Calculated properties

reaction RhCp(CO)2* → Rh(cyclo[CCHCHCHCH])(CO)2* + H* on Rh(211)
functional: harmonic transition-state theory on optB88-vdW//rev-vdW-DF2
remark: the same calculation in rev-vdW-DF2 missed its lab check on barriers; the barrier may be too low, as DFT didn't follow the whole path; it probably has a faster way to split
log10 of the reverse rate coefficient in s⁻¹ per surface site at 300 °C, for unit coverages of the reacting species: 8.8
base-10 logarithm of the reactive sticking coefficient at 300 °C: 0.0

the reaction H2* → 2 H* on Mo(110) precovered with 2.3 (Cp) per nm², 1.75 nm² cell
functional: harmonic transition-state theory on r2SCAN+rVV10//rev-vdW-DF2
remark: the same calculation in rev-vdW-DF2 missed its lab check on clean surfaces' barriers
log10 of the reverse rate coefficient in s⁻¹ per surface site at 300 °C, for unit coverages of the reacting species: 3.3
log10(s$_r$) at 300 °C, with s$_r$ the reactive sticking coefficient without blocking by the layer: 0.0

the reaction CH3NC(CH3)NCH* → CH3NC(CH3)N* + CH* on Al-terminated RuAl(100)
functional: harmonic transition-state theory on optB88-vdW//rev-vdW-DF2
remark: the same calculation in rev-vdW-DF2 missed its lab check on barriers; the program warned about an electronic state
log10 of the reverse rate coefficient in s⁻¹ per surface site at 300 °C, for unit coverages of the reacting species: 1.4

surface reaction NH$_3$(ads) + O(ads) → NH$_2$(ads) + OH(ads) on Mo/N-terminated β-Mo$_2$N(001)
functional: harmonic transition-state theory on RPBE//rev-vdW-DF2
log10 of the reverse rate coefficient in s⁻¹ per surface site at 300 °C, for unit coverages of the reacting species: 13.1

N$_2$H$_4$* + O* → NH$_2$NH* + OH* on Ru(0001) (5.9 O/nm² precoverage), 1.02 nm² cell
functional: harmonic transition-state theory on RPBE//rev-vdW-DF2
log10 of the reverse rate coefficient in s⁻¹ per surface site at 300 °C, for unit coverages of the reacting species: 9.9

SiCl$_2$N(C(CH$_3$)(NCH(CH$_3$)$_2$))(CH(CH$_3$)$_2$)* → SiClN(C(CH$_3$)(NCH(CH$_3$)$_2$))(CH(CH$_3$)$_2$)* + Cl* on the Ni/Si-terminated NiSi(111) surface
functional: harmonic transition-state theory on RPBE//rev-vdW-DF2
remark: the surface itself rearranges; the barrier may be too low, as DFT didn't follow the whole path
log10 of the reverse rate coefficient in s⁻¹ per surface site at 300 °C, for unit coverages of the reacting species: 2.9

elementary reaction CCCHCC* → CHCC* + C2* on the Sc–Si termination of ScSi(010) (indices for a cell with c < a < b)
functional: harmonic transition-state theory on RPBE//rev-vdW-DF2
remark: the program warned about an electronic state
log10 of the reverse rate coefficient in s⁻¹ per surface site at 300 °C, for unit coverages of the reacting species: 0.0

the reaction SiClI2* → SiClI* + I* on Si-terminated MnP-type RhSi(011) (axes b < a < c)
functional: harmonic transition-state theory on r2SCAN+rVV10//rev-vdW-DF2
remark: the same calculation in rev-vdW-DF2 missed its lab check on barriers; no saddle, as the path falls straight to the products; a reactant or product has no intact minimum
log10 of the reverse rate coefficient in s⁻¹ per surface site at 300 °C, for unit coverages of the reacting species: 7.2

*CH$_3$NH$_2$ → *CH$_3$ + *NH$_2$ on the Si-terminated (10$\bar{1}$2) facet of NbSi$_2$
functional: harmonic transition-state theory on optB88-vdW//rev-vdW-DF2
remark: the same calculation in rev-vdW-DF2 missed its lab check on barriers
log10 of the reverse rate coefficient in s⁻¹ per surface site at 300 °C, for unit coverages of the reacting species: -10.9
base-10 logarithm of the reactive sticking coefficient at 300 °C: -7.1

surface reaction SiF* + H* → HF* + Si* on the Si-terminated tetragonal WSi$_2$(112) surface
functional: harmonic transition-state theory on RPBE//rev-vdW-DF2
log10 of the reverse rate coefficient in s⁻¹ per surface site at 300 °C, for unit coverages of the reacting species: 6.8

bond-breaking step that turns adsorbed AlH(CH$_3$)$_2$Cl into adsorbed Al(CH$_3$)$_2$Cl plus hydrogen adatom on Al/Rh-terminated RhAl(110)
functional: harmonic transition-state theory on rev-vdW-DF2
remark: this method missed its lab check on barriers
log10 of the reverse rate coefficient in s⁻¹ per surface site at 300 °C, for unit coverages of the reacting species: 12.9

the reaction CH2N* → HCN* + H* on Si-terminated tetragonal MoSi2(112)
functional: harmonic transition-state theory on optB88-vdW//rev-vdW-DF2
remark: the same calculation in rev-vdW-DF2 missed its lab check on barriers; the surface itself rearranges; the barrier may be too low, as DFT didn't follow the whole path
log10 of the reverse rate coefficient in s⁻¹ per surface site at 300 °C, for unit coverages of the reacting species: 2.5

the reaction CH3C* → CH3* + C* on Co/Si-terminated CoSi(100)
functional: harmonic transition-state theory on RPBE//rev-vdW-DF2
remark: the surface itself rearranges
log10 of the reverse rate coefficient in s⁻¹ per surface site at 300 °C, for unit coverages of the reacting species: 4.0

reaction CuCl* + Al* → AlCl* + Cu* on Cu(111)
functional: harmonic transition-state theory on optB88-vdW//rev-vdW-DF2
remark: the same calculation in rev-vdW-DF2 missed its lab check on barriers; the saddle is only one stage's, and another may be higher; DFT didn't follow the whole path
log10 of the reverse rate coefficient in s⁻¹ per surface site at 300 °C, for unit coverages of the reacting species: 5.7

reaction AlH2(acac)* → AlH(acac)* + H* on Al/Co-terminated CoAl(110), acac: acetylacetonate
functional: harmonic transition-state theory on RPBE//rev-vdW-DF2
log10 of the reverse rate coefficient in s⁻¹ per surface site at 300 °C, for unit coverages of the reacting species: 11.8
base-10 logarithm of the reactive sticking coefficient at 300 °C: 0.0

decomposition of O$_2$* to 2 O* on Si-terminated TaSi$_2$(10$\bar{1}$2)
functional: harmonic transition-state theory on r2SCAN+rVV10//rev-vdW-DF2
remark: the same calculation in rev-vdW-DF2 missed its lab check on barriers; the surface itself rearranges; it probably has a faster way to split; no saddle, as the path falls straight to the products; a reactant or product has no intact minimum
log10 of the reverse rate coefficient in s⁻¹ per surface site at 300 °C, for unit coverages of the reacting species: -32.5

reaction Al(N(CH3)2)2* → Al(N(CH3)2)* + N(CH3)2* on Al-terminated θ-CuAl2(001) precovered with 13.7 O per nm², 1.46 nm² cell
functional: harmonic transition-state theory on rev-vdW-DF2
remark: this method missed its lab check on clean surfaces' barriers; the surface itself rearranges; the layer rearranges into a lower form than its reference; the layer has a lower arrangement that the search missed; the saddle has no imaginary mode on a rigid slab; may include a further rebuilding of the surface; may be too fast, as any rise to the separated fragments isn't counted
log10 of the reverse rate coefficient in s⁻¹ per surface site at 300 °C, for unit coverages of the reacting species: 7.4

reaction TiCpCl2* + AlH(CH3)2Cl* → Ti(CH3)CpCl2* + AlH(CH3)Cl* on Al-terminated γ-TiAl(110)
functional: harmonic transition-state theory on RPBE//rev-vdW-DF2
remark: the barrier may be far too high, as the path may not begin at the reactant's lowest pose; only an estimate, as no saddle converged; further bonds break past the saddle
log10 of the reverse rate coefficient in s⁻¹ per surface site at 300 °C, for unit coverages of the reacting species: 2.3

ScI3* + AlCl2* -> AlCl2I* + ScI2* on Al/Sc-terminated Al3Sc (111)
functional: harmonic transition-state theory on rev-vdW-DF2
remark: this method missed its lab check on barriers; the barrier may be too low, as DFT didn't follow the whole path
log10 of the reverse rate coefficient in s⁻¹ per surface site at 300 °C, for unit coverages of the reacting species: 13.1

surface reaction Al(N(CH$_3$)$_2$)2(ads) + Ta(CH$_3$)$_3$Cl$_2$(ads) → Al(N(CH$_3$)$_2$)2Cl(ads) + Ta(CH$_3$)$_3$Cl(ads) on Al-terminated Al$_3$Ta(110)
functional: harmonic transition-state theory on optB88-vdW//rev-vdW-DF2
remark: the same calculation in rev-vdW-DF2 missed its lab check on barriers; the program warned about an electronic state
log10 of the reverse rate coefficient in s⁻¹ per surface site at 300 °C, for unit coverages of the reacting species: -3.4

the reaction WO2Cl2* + SiH3* → WO2Cl* + SiH3Cl* on W(110)
functional: harmonic transition-state theory on rev-vdW-DF2
remark: this method missed its lab check on barriers
log10 of the reverse rate coefficient in s⁻¹ per surface site at 300 °C, for unit coverages of the reacting species: 3.9

CH$_2$NH_ad → CHNH_ad + H_ad on TiSi$_2$(021) (C49 phase, Si termination, axes b > c > a)
functional: harmonic transition-state theory on r2SCAN+rVV10//rev-vdW-DF2
remark: the same calculation in rev-vdW-DF2 missed its lab check on barriers
log10 of the reverse rate coefficient in s⁻¹ per surface site at 300 °C, for unit coverages of the reacting species: 6.6
base-10 logarithm of the reactive sticking coefficient at 300 °C: 0.0

the reaction CH3CH(CH3)CH3* → CH3CH(CH2)CH3* + H* on Al-terminated Al3Ti(110)
functional: harmonic transition-state theory on RPBE//rev-vdW-DF2
log10 of the reverse rate coefficient in s⁻¹ per surface site at 300 °C, for unit coverages of the reacting species: 3.8
base-10 logarithm of the reactive sticking coefficient at 300 °C: -19.8

the reaction SiI3N(C(CH3)(NCH3))(CH3)* → Me-amd* + SiI3* on Si-terminated NiSi2(111), Me-amd: N,N'-dimethylacetamidinate
functional: harmonic transition-state theory on RPBE//rev-vdW-DF2
remark: only an estimate, as no saddle converged
log10 of the reverse rate coefficient in s⁻¹ per surface site at 300 °C, for unit coverages of the reacting species: -1.1
base-10 logarithm of the reactive sticking coefficient at 300 °C: -16.9

P2* dissociation to 2 P* on Ir(211)
functional: harmonic transition-state theory on optB88-vdW//rev-vdW-DF2
remark: the same calculation in rev-vdW-DF2 missed its lab check on barriers
log10 of the reverse rate coefficient in s⁻¹ per surface site at 300 °C, for unit coverages of the reacting species: 0.1

reaction of adsorbed Si$_3$H$_8$ with adsorbed F to form adsorbed SiH$_3$SiH$_2$SiH$_2$ and adsorbed HF on the Si-terminated (110) facet of Mo$_5$Si$_3$
functional: harmonic transition-state theory on optB88-vdW//rev-vdW-DF2
remark: the same calculation in rev-vdW-DF2 missed its lab check on barriers; a bond is so stretched that an adsorbate may be little more than its pieces; only an estimate, as no saddle converged; a reactant or product has no intact minimum
log10 of the reverse rate coefficient in s⁻¹ per surface site at 300 °C, for unit coverages of the reacting species: 12.8

reaction NH$_3$* + Cl* → NH$_2$* + HCl* on the Al/Ir-terminated IrAl(110) surface
functional: harmonic transition-state theory on optB88-vdW//rev-vdW-DF2
remark: the same calculation in rev-vdW-DF2 missed its lab check on barriers
log10 of the reverse rate coefficient in s⁻¹ per surface site at 300 °C, for unit coverages of the reacting species: 9.2